First-principles data

montroydite (mercury oxide) in Pnma, (0 2 1) face, outermost layer O, subsurface 2 Hg; r2SCAN+rVV10; isotropic surface stress f (tensile positive): 0.2 N/m